Relaxed structures from a DFT study of a free-standing (111) film of 6 cation layers cut from monoclinic (P21/c) Hf0.5Zr0.5O2; Hf and Zr in alternate planes, bare, doped with 1 Ti for Hf per 49 Å² cell

They can include metastable forms, forms that only their symmetry keeps from distorting, and reference structures, such as a clean host or a free molecule. Many lattices were held, and may come from another functional. Learned potentials proposed many of the starting structures, and made any amorphous part.

A film (11 Hf, 48 O, 1 Ti and 12 Zr atoms), relaxed in r2SCAN+rVV10:
72
Lattice="7.2949 0 0 -3.1298 6.7151 0 0 0 30.3" pbc="T T F"
O -1.122 6.086 7.022
O -0.33 1.206 7.348
O 1.755 5.381 7.306
O 3.461 2.084 7.556
Zr 5.211 0.652 8.028
Zr 1.639 1.054 7.965
Hf -0.127 4.851 8.249
Hf 3.176 4.099 8.316
O 1.258 3.231 8.648
O 5.24 4.12 8.667
O 0.143 6.635 9.166
O 3.099 5.938 9.312
O 5.513 1.628 9.81
O 1.102 0.957 10.032
O 3.265 3.38 10.234
O -0.162 4.412 10.432
Zr 5.274 3.408 10.76
Zr 1.349 2.933 10.875
Hf 6.529 0.234 11.044
Hf -0.489 6.488 11.157
O -2.384 5.512 11.485
O 1.502 6.544 11.664
O -0.47 2.208 11.894
O 2.376 1.51 12.154
O 1.851 3.964 12.588
O 4.673 3.244 12.844
O -0.414 5.596 13.086
O 3.465 6.688 13.267
Zr 1.565 5.702 13.633
Zr -2.326 5.213 13.708
Hf 6.221 2.053 13.946
Hf 2.815 2.543 13.867
O 4.316 1.096 14.31
O 0.906 2.158 14.481
O 3.103 4.496 14.725
O -1.351 3.778 14.993
O -1.838 6.27 15.413
O 0.954 5.546 15.699
O 6.291 1.154 15.893
O 2.867 2.267 16.089
Zr 4.374 0.799 16.55
Zr 0.969 1.28 16.466
Hf -0.901 4.851 16.695
Hf 2.491 4.353 16.761
O 0.586 3.385 17.126
O 4.479 4.456 17.276
O 2.506 0.085 17.586
O 2.231 6.066 17.834
O 4.862 1.817 18.255
O 0.356 1.115 18.546
O 2.567 3.48 18.691
O -0.855 4.569 18.906
Zr 4.545 3.579 19.226
Zr 0.668 3.115 19.348
Hf 5.847 0.393 19.541
Hf -1.246 6.625 19.672
O 4.192 5.647 19.966
O 0.79 6.685 20.157
O 6.087 2.381 20.379
O 1.719 1.716 20.595
O 0.999 4.123 21.083
O 3.914 3.446 21.237
O 5.949 0.142 21.75
O -1.217 5.906 21.679
Ti 4.187 5.098 22.129
Zr 0.892 5.976 22.073
Hf 2.028 2.713 22.324
Zr 5.601 2.288 22.395
O 3.721 1.328 22.835
O 0.231 2.262 23.046
O 2.432 4.683 23.023
O 5.134 4.094 23.278

A film (11 Hf, 48 O, 1 Ti and 12 Zr atoms), relaxed in r2SCAN+rVV10:
72
Lattice="7.2949 0 0 -3.1298 6.7151 0 0 0 30.3" pbc="T T F"
O -1.113 6.065 6.983
O -0.322 1.181 7.312
O 1.761 5.36 7.268
O 3.469 2.063 7.517
Zr 1.647 1.032 7.928
Zr 5.217 0.632 7.99
Hf -0.12 4.831 8.21
Hf 3.182 4.078 8.278
O 1.264 3.209 8.608
O 5.246 4.103 8.629
O 0.149 6.616 9.127
O 3.098 5.914 9.278
O 5.522 1.61 9.769
O 1.107 0.936 9.993
O 3.272 3.353 10.193
O -0.154 4.394 10.392
Zr 5.28 3.391 10.719
Zr 1.354 2.914 10.836
Hf 6.534 0.216 11.005
Hf -0.483 6.469 11.118
O -2.379 5.491 11.444
O 1.504 6.535 11.627
O -0.466 2.194 11.853
O 2.374 1.49 12.118
O 1.862 3.951 12.542
O 4.676 3.225 12.801
O -0.409 5.568 13.043
O 3.471 6.673 13.223
Zr 1.569 5.687 13.594
Zr -2.323 5.194 13.663
Hf 2.82 2.531 13.823
Hf 6.223 2.037 13.903
O 4.318 1.08 14.267
O 0.907 2.151 14.435
O 3.106 4.486 14.682
O -1.36 3.757 14.957
O -1.824 6.258 15.362
O 0.955 5.531 15.655
O 6.3 1.122 15.84
O 2.869 2.259 16.039
Zr 0.974 1.265 16.408
Zr 4.376 0.789 16.5
Hf 2.495 4.344 16.72
Hf -0.909 4.844 16.654
O 0.576 3.368 17.07
O 4.472 4.456 17.236
O 2.515 0.088 17.54
O 2.217 6.054 17.798
O 4.889 1.824 18.182
O 0.369 1.101 18.496
O 2.558 3.458 18.646
O -0.858 4.582 18.854
Zr 4.537 3.561 19.198
Zr 0.631 3.093 19.253
Hf 5.845 0.398 19.49
Hf -1.215 6.665 19.635
O 4.213 5.637 19.911
O 3.924 0.041 20.131
O 6.077 2.38 20.315
O 1.682 1.761 20.592
O 0.905 4.159 20.977
O 3.911 3.364 21.223
O -1.176 5.966 21.64
O 5.984 0.155 21.682
Ti 1.704 2.945 22.116
Zr 4.191 5.183 22.123
Zr 0.878 6.073 22.11
Hf 5.499 2.297 22.349
O 0.255 2.322 22.895
O 3.939 1.174 22.963
O 2.242 4.646 22.982
O 5.23 4.002 23.317

A film (11 Hf, 48 O, 1 Ti and 12 Zr atoms), relaxed in r2SCAN+rVV10:
72
Lattice="7.2949 0 0 -3.1298 6.7151 0 0 0 30.1" pbc="T T F"
O -1.124 6.105 6.994
O -0.331 1.229 7.321
O 1.753 5.403 7.28
O 3.46 2.104 7.528
Zr 1.638 1.073 7.936
Zr 5.211 0.675 8.002
Hf -0.128 4.871 8.221
Hf 3.175 4.121 8.289
O 1.257 3.252 8.62
O 5.239 4.139 8.64
O 0.141 6.655 9.138
O 3.101 5.96 9.282
O 5.509 1.648 9.785
O 1.101 0.977 10.003
O 3.263 3.405 10.207
O -0.163 4.431 10.406
Zr 5.272 3.43 10.733
Zr 1.348 2.951 10.847
Hf 6.527 0.252 11.016
Hf -0.49 6.507 11.129
O -2.384 5.533 11.458
O 1.502 6.556 11.636
O -0.471 2.226 11.866
O 2.381 1.532 12.122
O 1.842 3.979 12.565
O 4.672 3.265 12.816
O -0.418 5.625 13.063
O 3.462 6.706 13.242
Zr 1.563 5.718 13.607
Zr -2.327 5.235 13.685
Hf 2.813 2.557 13.84
Hf 6.22 2.072 13.915
O 4.319 1.114 14.281
O 0.907 2.166 14.452
O 3.1 4.508 14.697
O -1.344 3.799 14.958
O -1.854 6.28 15.403
O 0.952 5.57 15.673
O 6.287 1.192 15.87
O 2.867 2.271 16.065
Zr 0.965 1.301 16.445
Zr 4.383 0.809 16.519
Hf 2.487 4.366 16.732
Hf -0.91 4.849 16.673
O 0.585 3.403 17.088
O 4.481 4.433 17.25
O 2.514 0.087 17.567
O 2.269 6.09 17.792
O 4.857 1.809 18.259
O 0.354 1.145 18.517
O 2.547 3.503 18.651
O -0.858 4.549 18.893
Zr 4.527 3.564 19.213
Zr 0.673 3.127 19.351
Hf 5.859 0.405 19.518
Hf -1.185 6.638 19.62
O 4.265 5.677 19.926
O 0.828 6.616 20.117
O 6.055 2.366 20.446
O 1.744 1.7 20.541
O 3.717 3.491 21.107
O 0.977 4.081 21.113
O 5.974 0.075 21.703
O -1.144 5.964 21.71
Zr 4.234 5.154 22.088
Zr 0.926 5.965 22.083
Hf 2.114 2.667 22.284
Ti 5.807 2.166 22.372
O 3.841 1.319 22.736
O 0.255 2.022 22.933
O 5.373 3.735 23.091
O 2.4 4.609 23.106

A film (11 Hf, 48 O, 1 Ti and 12 Zr atoms), relaxed in r2SCAN+rVV10:
72
Lattice="7.2949 0 0 -3.1298 6.7151 0 0 0 30.2" pbc="T T F"
O -1.131 6.112 6.977
O -0.338 1.235 7.304
O 1.745 5.41 7.262
O 3.451 2.112 7.512
Zr 1.631 1.079 7.921
Zr 5.203 0.682 7.984
Hf -0.137 4.878 8.205
Hf 3.166 4.128 8.272
O 1.248 3.259 8.604
O 5.23 4.147 8.623
O 0.132 6.662 9.122
O 3.091 5.968 9.266
O 5.499 1.656 9.767
O 1.092 0.984 9.987
O 3.254 3.415 10.19
O -0.172 4.439 10.39
Zr 5.263 3.438 10.715
Zr 1.339 2.958 10.829
Hf 6.515 0.259 11.001
Hf -0.5 6.516 11.114
O -2.395 5.541 11.443
O 1.491 6.566 11.621
O -0.481 2.233 11.847
O 2.377 1.544 12.102
O 1.833 3.988 12.55
O 4.664 3.272 12.8
O -0.432 5.638 13.05
O 3.449 6.713 13.231
Zr 1.551 5.724 13.596
Zr -2.338 5.237 13.668
Hf 2.802 2.57 13.822
Hf 6.209 2.081 13.898
O 4.306 1.124 14.268
O 0.899 2.165 14.424
O 3.095 4.514 14.688
O -1.351 3.804 14.944
O -1.889 6.264 15.4
O 0.939 5.576 15.647
O 6.272 1.237 15.862
O 2.851 2.284 16.048
Zr 0.965 1.292 16.411
Zr 4.366 0.833 16.494
Hf 2.5 4.384 16.731
Hf -0.913 4.84 16.671
O 0.619 3.424 17.1
O 4.475 4.428 17.266
O 2.532 0.066 17.531
O 2.26 6.141 17.726
O 4.773 1.913 18.26
O 0.371 1.116 18.439
O 2.628 3.562 18.683
O -0.943 4.499 18.862
Ti 4.487 3.554 19.099
Zr 0.649 3.098 19.3
Zr 5.85 0.396 19.491
Hf -1.221 6.596 19.577
O 4.212 5.645 19.876
O 0.808 6.579 20.065
O 6.176 2.32 20.317
O 1.754 1.687 20.468
O 4.001 3.366 21.024
O 0.98 4.067 21.032
O -1.16 5.949 21.626
O 5.918 0.09 21.703
Zr 4.224 5.135 22.04
Zr 0.891 5.909 22.025
Hf 2.029 2.618 22.247
Hf 5.617 2.224 22.295
O 3.738 1.29 22.733
O 0.271 2.069 22.927
O 2.367 4.57 22.991
O 5.262 3.925 23.223

A film (11 Hf, 48 O, 1 Ti and 12 Zr atoms), relaxed in r2SCAN+rVV10:
72
Lattice="7.2949 0 0 -3.1298 6.7151 0 0 0 30.3" pbc="T T F"
O -1.131 6.093 7.016
O -0.338 1.215 7.342
O 1.746 5.389 7.299
O 3.453 2.091 7.548
Zr 5.203 0.661 8.021
Zr 1.631 1.061 7.958
Hf -0.135 4.859 8.243
Hf 3.169 4.107 8.308
O 1.251 3.239 8.641
O 5.233 4.126 8.66
O 0.135 6.643 9.16
O 3.092 5.945 9.303
O 5.502 1.634 9.804
O 1.094 0.965 10.024
O 3.258 3.391 10.226
O -0.169 4.419 10.426
Zr 5.267 3.415 10.752
Zr 1.343 2.941 10.868
Hf 6.521 0.239 11.035
Hf -0.495 6.496 11.152
O -2.389 5.52 11.479
O 1.496 6.547 11.659
O -0.478 2.214 11.884
O 2.372 1.521 12.143
O 1.84 3.973 12.583
O 4.665 3.251 12.835
O -0.422 5.61 13.086
O 3.455 6.693 13.259
Zr 1.559 5.709 13.631
Zr -2.335 5.219 13.7
Hf 6.212 2.058 13.932
Hf 2.804 2.551 13.862
O 4.305 1.103 14.301
O 0.898 2.16 14.467
O 3.094 4.5 14.721
O -1.347 3.786 14.975
O -1.855 6.267 15.412
O 0.967 5.562 15.718
O 6.279 1.165 15.877
O 2.859 2.276 16.086
Zr 4.371 0.81 16.541
Zr 0.954 1.284 16.457
Hf -0.915 4.846 16.686
Hf 2.489 4.359 16.77
O 0.572 3.394 17.113
O 4.474 4.42 17.256
O 2.513 0.082 17.565
O 2.285 6.108 17.865
O 4.868 1.778 18.267
O 0.335 1.102 18.501
O 2.547 3.48 18.671
O -0.891 4.564 18.903
Zr 4.522 3.553 19.225
Zr 0.625 3.078 19.33
Ti 5.75 0.381 19.466
Hf -1.278 6.645 19.603
O 4.132 5.711 19.923
O 0.873 6.675 20.065
O 6.07 2.297 20.327
O 1.753 1.714 20.53
O 0.953 4.088 21.061
O 3.92 3.419 21.209
O -1.162 5.957 21.605
O 5.905 0.137 21.741
Zr 0.908 5.953 22.042
Zr 4.21 5.219 22.139
Hf 5.57 2.249 22.344
Hf 1.993 2.676 22.303
O 3.711 1.301 22.791
O 0.233 2.098 22.964
O 2.314 4.638 23.055
O 5.267 3.982 23.284

A film (11 Hf, 48 O, 1 Ti and 12 Zr atoms), relaxed in r2SCAN+rVV10:
72
Lattice="7.2949 0 0 -3.1298 6.7151 0 0 0 30.2" pbc="T T F"
O -1.121 6.105 6.979
O -0.328 1.23 7.305
O 1.756 5.402 7.263
O 3.463 2.104 7.513
Zr 1.641 1.073 7.922
Zr 5.214 0.675 7.984
Hf -0.125 4.871 8.206
Hf 3.178 4.121 8.273
O 1.261 3.252 8.605
O 5.243 4.137 8.624
O 0.145 6.654 9.123
O 3.105 5.961 9.265
O 5.51 1.646 9.769
O 1.104 0.977 9.988
O 3.266 3.409 10.191
O -0.16 4.43 10.391
Zr 5.276 3.428 10.714
Zr 1.352 2.95 10.831
Hf 6.528 0.25 11.001
Hf -0.486 6.508 11.115
O -2.382 5.532 11.442
O 1.505 6.554 11.621
O -0.467 2.224 11.847
O 2.393 1.536 12.101
O 1.844 3.978 12.552
O 4.677 3.263 12.799
O -0.418 5.633 13.052
O 3.463 6.703 13.23
Zr 1.566 5.715 13.596
Zr -2.325 5.228 13.666
Hf 2.818 2.56 13.824
Hf 6.222 2.071 13.896
O 4.322 1.115 14.267
O 0.914 2.151 14.422
O 3.11 4.503 14.688
O -1.33 3.797 14.938
O -1.886 6.251 15.401
O 0.958 5.57 15.648
O 6.286 1.233 15.862
O 2.868 2.273 16.048
Zr 0.979 1.284 16.407
Zr 4.384 0.821 16.496
Hf 2.517 4.377 16.733
Hf -0.898 4.828 16.666
O 0.638 3.417 17.096
O 4.492 4.404 17.262
O 2.545 0.055 17.516
O 2.286 6.133 17.733
O 4.788 1.886 18.274
O 0.366 1.115 18.436
O 2.644 3.546 18.681
O -0.933 4.474 18.854
Ti 4.505 3.537 19.096
Zr 0.664 3.095 19.299
Hf 5.876 0.394 19.487
Zr -1.201 6.597 19.578
O 4.215 5.643 19.872
O 0.847 6.567 20.063
O 6.196 2.303 20.313
O 1.773 1.689 20.472
O 4.023 3.362 21.02
O 0.991 4.059 21.036
O -1.138 5.946 21.636
O 5.944 0.09 21.691
Zr 4.244 5.133 22.035
Zr 0.918 5.908 22.021
Hf 5.635 2.22 22.29
Hf 2.045 2.619 22.251
O 3.76 1.287 22.729
O 0.291 2.066 22.93
O 2.387 4.572 22.988
O 5.275 3.918 23.221

A film (11 Hf, 48 O, 1 Ti and 12 Zr atoms), relaxed in r2SCAN+rVV10:
72
Lattice="7.2949 0 0 -3.1298 6.7151 0 0 0 30.3" pbc="T T F"
O -1.136 6.078 7.022
O -0.342 1.203 7.344
O 1.742 5.375 7.302
O 3.449 2.078 7.55
Zr 5.198 0.648 8.022
Zr 1.626 1.047 7.963
Hf -0.137 4.846 8.249
Hf 3.165 4.092 8.309
O 1.249 3.226 8.646
O 5.231 4.11 8.665
O 0.13 6.63 9.164
O 3.093 5.933 9.301
O 5.495 1.62 9.806
O 1.092 0.956 10.031
O 3.255 3.381 10.229
O -0.169 4.405 10.432
Zr 5.265 3.405 10.751
Zr 1.346 2.926 10.875
Hf 6.513 0.223 11.035
Hf -0.498 6.489 11.16
O -2.396 5.508 11.478
O 1.491 6.528 11.658
O -0.484 2.201 11.883
O 2.375 1.513 12.153
O 1.859 3.963 12.593
O 4.654 3.246 12.841
O -0.433 5.587 13.082
O 3.449 6.674 13.263
Zr 1.55 5.683 13.638
Zr -2.347 5.209 13.699
Hf 6.209 2.044 13.921
Hf 2.81 2.557 13.883
O 4.313 1.084 14.279
O 0.895 2.142 14.443
O 3.068 4.496 14.794
O -1.355 3.77 14.965
O -1.845 6.263 15.398
O 0.928 5.544 15.679
O 6.284 1.188 15.877
O 2.876 2.247 16.057
Zr 0.982 1.301 16.413
Zr 4.364 0.78 16.471
Hf -0.889 4.833 16.641
Ti 2.536 4.391 16.793
O 0.65 3.417 17.07
O 4.419 4.411 17.197
O 2.522 0.068 17.551
O 2.299 5.99 17.725
O 4.837 1.753 18.222
O 0.352 1.107 18.474
O 2.566 3.513 18.593
O -0.888 4.524 18.827
Zr 4.531 3.531 19.156
Zr 0.669 3.099 19.266
Hf 5.853 0.368 19.473
Hf -1.21 6.618 19.577
O 4.223 5.641 19.904
O 0.82 6.589 20.064
O 6.102 2.334 20.318
O 1.778 1.705 20.474
O 0.987 4.069 21.023
O 3.929 3.387 21.174
O -1.159 5.944 21.63
O 5.921 0.105 21.687
Zr 0.892 5.921 22.031
Zr 4.223 5.171 22.12
Hf 5.587 2.235 22.328
Hf 2.012 2.65 22.259
O 3.737 1.276 22.767
O 0.249 2.073 22.926
O 2.328 4.609 23.032
O 5.274 3.947 23.278

A film (11 Hf, 48 O, 1 Ti and 12 Zr atoms), relaxed in r2SCAN+rVV10:
72
Lattice="7.2949 0 0 -3.1298 6.7151 0 0 0 30.3" pbc="T T F"
O -1.1 6.078 7.002
O -0.307 1.21 7.335
O 1.776 5.381 7.292
O 3.483 2.077 7.539
Zr 1.661 1.045 7.944
Zr 5.235 0.657 8.021
Hf -0.103 4.846 8.23
Hf 3.201 4.098 8.291
O 1.284 3.224 8.623
O 5.267 4.109 8.645
O 0.159 6.627 9.154
O 3.137 5.935 9.285
O 5.511 1.612 9.808
O 1.123 0.95 10.014
O 3.284 3.404 10.214
O -0.133 4.402 10.416
Zr 5.296 3.417 10.743
Zr 1.377 2.922 10.839
Hf 6.562 0.202 11.031
Hf -0.475 6.483 11.144
O -2.334 5.507 11.464
O 1.531 6.501 11.661
O -0.451 2.183 11.852
O 2.458 1.531 12.103
O 1.816 3.943 12.577
O 4.707 3.337 12.825
O -0.465 5.606 13.109
O 3.569 6.605 13.237
Zr 1.654 5.683 13.607
Ti -2.198 5.217 13.674
Hf 2.881 2.57 13.823
Zr 6.271 2.072 13.891
O 4.367 1.092 14.244
O 0.957 2.15 14.438
O 3.15 4.496 14.687
O -1.338 3.829 14.888
O -1.879 6.219 15.299
O 0.978 5.541 15.64
O 6.314 1.201 15.861
O 2.905 2.247 16.036
Zr 0.998 1.255 16.382
Zr 4.408 0.787 16.483
Hf -0.886 4.829 16.621
Hf 2.526 4.339 16.7
O 0.612 3.371 17.052
O 4.514 4.416 17.222
O 2.52 0.052 17.49
O 2.288 6.067 17.751
O 4.856 1.788 18.214
O 0.389 1.098 18.467
O 2.589 3.49 18.642
O -0.832 4.545 18.85
Zr 4.569 3.55 19.187
Zr 0.693 3.09 19.286
Hf 5.868 0.38 19.472
Hf -1.191 6.615 19.58
O 4.239 5.646 19.914
O 0.83 6.624 20.078
O 6.116 2.345 20.327
O 1.762 1.687 20.51
O 1.01 4.074 21.036
O 3.946 3.389 21.196
O -1.141 5.933 21.628
O 5.937 0.112 21.702
Zr 0.909 5.929 22.04
Zr 4.237 5.178 22.138
Hf 5.595 2.241 22.344
Hf 2.02 2.656 22.278
O 3.748 1.279 22.786
O 0.257 2.086 22.948
O 2.341 4.618 23.048
O 5.284 3.953 23.298

A film (11 Hf, 48 O, 1 Ti and 12 Zr atoms), relaxed in r2SCAN+rVV10:
72
Lattice="7.2949 0 0 -3.1298 6.7151 0 0 0 30.3" pbc="T T F"
O -1.103 6.132 7.009
O -0.309 1.265 7.333
O 1.776 5.432 7.293
O 3.481 2.133 7.545
Zr 1.659 1.101 7.95
Zr 5.234 0.704 8.013
Hf -0.107 4.898 8.237
Hf 3.198 4.151 8.305
O 1.281 3.282 8.636
O 5.263 4.164 8.654
O 0.166 6.681 9.151
O 3.137 5.996 9.286
O 5.526 1.674 9.803
O 1.127 1.006 10.019
O 3.282 3.452 10.229
O -0.142 4.456 10.427
Zr 5.296 3.455 10.75
Zr 1.373 2.975 10.864
Hf 6.55 0.279 11.028
Hf -0.465 6.537 11.143
O -2.358 5.561 11.474
O 1.531 6.56 11.638
O -0.443 2.244 11.885
O 2.423 1.564 12.129
O 1.825 3.977 12.607
O 4.694 3.294 12.82
O -0.402 5.704 13.094
O 6.613 0.009 13.255
Zr 1.596 5.729 13.613
Zr -2.305 5.263 13.686
Hf 6.267 2.101 13.941
Hf 2.845 2.561 13.87
O 4.386 1.153 14.314
O 0.941 2.147 14.492
O 3.149 4.503 14.699
O -1.292 3.859 14.922
O -1.888 6.377 15.448
O 0.997 5.572 15.641
O 6.396 1.246 15.906
O 2.823 2.229 16.062
Ti 0.956 1.277 16.344
Zr 4.395 0.813 16.518
Hf 2.515 4.334 16.727
Zr -0.863 4.867 16.686
O 0.628 3.383 17.066
O 4.519 4.397 17.213
O 2.596 0.09 17.533
O 2.296 6.08 17.747
O 4.889 1.81 18.214
O 0.43 1.1 18.369
O 2.61 3.522 18.664
O -0.818 4.558 18.87
Zr 4.589 3.564 19.192
Zr 0.71 3.075 19.255
Hf 5.904 0.387 19.459
Hf -1.156 6.637 19.562
O 4.27 5.668 19.9
O 0.866 6.643 20.072
O 6.15 2.343 20.314
O 1.764 1.693 20.49
O 1.031 4.079 21.017
O 3.977 3.401 21.189
O -1.114 5.943 21.624
O 5.967 0.118 21.698
Zr 0.935 5.93 22.025
Zr 4.27 5.191 22.134
Hf 5.618 2.245 22.335
Hf 2.036 2.671 22.263
O 3.771 1.289 22.767
O 0.281 2.096 22.94
O 2.365 4.62 23.036
O 5.308 3.958 23.291
